DFT results

* α-cristobalite SiO₂(101) surface with 4.9 single silanol groups per nm², band of the O-H stretch of hydrogen-bonded OH bonded to Hf and Si (one mode per cell) at the reacting site after the step O-HfCl3* + H2 → O-HfHCl2* + HCl (earlier: HfCl4 binds at O-H and loses Cl as HCl), supercell cross-section 1.6 nm²: r2SCAN+rVV10 (remark: such values missed their lab check in r2SCAN+rVV10; the product may have lower forms; rough for a hydrogen-bonded group) Morse-corrected vibrational frequency 3344 cm^-1